Computed values

crystal  symmetry  functional  result
CeZnSbO  P4/nmm  r2SCAN meta-GGA  mean net atomic charge of Ce from Bader analysis 1.97 e; mean net atomic charge of Zn from Bader analysis 0.35 e; mean net atomic charge of Sb from Bader analysis -0.98 e; mean net atomic charge of O from Bader analysis -1.35 e
Co₃InSn₅  C2/m  r2SCAN meta-GGA  mean net atomic charge of Co from Bader analysis -0.51 e; mean net atomic charge of In from Bader analysis 0.33 e; mean net atomic charge of Sn from Bader analysis 0.24 e
BaCaLa₂Ru  P4/mmm  r2SCAN meta-GGA  mean net atomic charge of Ba from Bader analysis 0.47 e; mean net atomic charge of Ca from Bader analysis 1.14 e; mean net atomic charge of La from Bader analysis 0.47 e; mean net atomic charge of Ru from Bader analysis -2.44 e
Bi₂SeSI₂  Pm  r2SCAN+rVV10  mean net atomic charge of Bi from Bader analysis 1.21 e; mean net atomic charge of Se from Bader analysis -0.67 e; mean net atomic charge of S from Bader analysis -0.84 e; mean net atomic charge of I from Bader analysis -0.45 e
K₃PtF₇  P4/mbm  r2SCAN meta-GGA  mean net atomic charge of K from Bader analysis 0.91 e; mean net atomic charge of Pt from Bader analysis 2.00 e; mean net atomic charge of F from Bader analysis -0.67 e
LuFe₆Ga₆  Immm  r2SCAN meta-GGA  mean net atomic charge of Lu from Bader analysis 1.58 e; mean net atomic charge of Fe from Bader analysis -0.10 e; mean net atomic charge of Ga from Bader analysis -0.17 e
W₂MoTe₂S₄  P6̄m2  r2SCAN+rVV10  mean net atomic charge of W from Bader analysis 1.49 e; mean net atomic charge of Mo from Bader analysis 0.58 e; mean net atomic charge of Te from Bader analysis -0.27 e; mean net atomic charge of S from Bader analysis -0.76 e
Ti2TaNi2Al5  P4/mbm  r2SCAN meta-GGA  mean net atomic charge of Ti from Bader analysis 1.29 e; mean net atomic charge of Ta from Bader analysis -0.84 e; mean net atomic charge of Ni from Bader analysis -2.89 e; mean net atomic charge of Al from Bader analysis 0.81 e
Sr₅LaSe₆  C2/m  r2SCAN+rVV10  mean net atomic charge of Sr from Bader analysis 1.47 e; mean net atomic charge of La from Bader analysis 1.74 e; mean net atomic charge of Se from Bader analysis -1.51 e
U₂MnC₃  Immm  r2SCAN meta-GGA  mean net atomic charge of U from Bader analysis 1.95 e; mean net atomic charge of Mn from Bader analysis 0.81 e; mean net atomic charge of C from Bader analysis -1.57 e
Pd₂BiSb  P6̄m2  r2SCAN meta-GGA  mean net atomic charge of Pd from Bader analysis -0.41 e; mean net atomic charge of Bi from Bader analysis 0.47 e; mean net atomic charge of Sb from Bader analysis 0.35 e
Li₃Ca₂USe₆  C2/m  r2SCAN meta-GGA  mean net atomic charge of Li from Bader analysis 0.91 e; mean net atomic charge of Ca from Bader analysis 1.49 e; mean net atomic charge of U from Bader analysis 2.02 e; mean net atomic charge of Se from Bader analysis -1.29 e
Ge₂As₂O₇  P1̄  r2SCAN meta-GGA  mean net atomic charge of Ge from Bader analysis 2.51 e; mean net atomic charge of As from Bader analysis 1.87 e; mean net atomic charge of O from Bader analysis -1.25 e
Y4Ni3MnO12  P-1  r2SCAN+U  mean net atomic charge of Y from Bader analysis 2.25 e; mean net atomic charge of Ni from Bader analysis 1.39 e; mean net atomic charge of Mn from Bader analysis 1.98 e; mean net atomic charge of O from Bader analysis -1.26 e
LaNiAl₁₁  C2/m  r2SCAN meta-GGA  mean net atomic charge of La from Bader analysis 1.27 e; mean net atomic charge of Ni from Bader analysis -2.04 e; mean net atomic charge of Al from Bader analysis 0.07 e
C14H14Zr  Cc  r2SCAN+rVV10  mean net atomic charge of Zr from Bader analysis 1.98 e; mean net atomic charge of C from Bader analysis -0.21 e; mean net atomic charge of H from Bader analysis 0.07 e
TaPt₆In  P4/mmm  r2SCAN meta-GGA  mean net atomic charge of Ta from Bader analysis 1.90 e; mean net atomic charge of Pt from Bader analysis -0.50 e; mean net atomic charge of In from Bader analysis 1.08 e
YZr3  P-6m2  r2SCAN meta-GGA  mean net atomic charge of Y from Bader analysis 0.72 e; mean net atomic charge of Zr from Bader analysis -0.16 e
CaAu₄Zn₂Ga  R3̄m  r2SCAN meta-GGA  mean net atomic charge of Ca from Bader analysis 1.46 e; mean net atomic charge of Au from Bader analysis -0.77 e; mean net atomic charge of Zn from Bader analysis 0.45 e; mean net atomic charge of Ga from Bader analysis 0.71 e
La3In7  Cmmm  r2SCAN meta-GGA  mean net atomic charge of La from Bader analysis 1.18 e; mean net atomic charge of In from Bader analysis -0.50 e
Y₃Pd₂PtSn₃  P6̄2m  r2SCAN meta-GGA  mean net atomic charge of Y from Bader analysis 1.70 e; mean net atomic charge of Pd from Bader analysis -1.50 e; mean net atomic charge of Pt from Bader analysis -1.58 e; mean net atomic charge of Sn from Bader analysis -0.18 e
Au₂In₂Ga  P2₁/m  r2SCAN meta-GGA  mean net atomic charge of Au from Bader analysis -0.89 e; mean net atomic charge of In from Bader analysis 0.65 e; mean net atomic charge of Ga from Bader analysis 0.48 e
sodium tetratellurite  P1̄  r2SCAN meta-GGA  mean net atomic charge of Na from Bader analysis 0.89 e; mean net atomic charge of Te from Bader analysis 2.38 e; mean net atomic charge of O from Bader analysis -1.25 e
Ba3SrGe2  Ibam  r2SCAN meta-GGA  mean net atomic charge of Ba from Bader analysis 1.10 e; mean net atomic charge of Sr from Bader analysis 1.22 e; mean net atomic charge of Ge from Bader analysis -2.26 e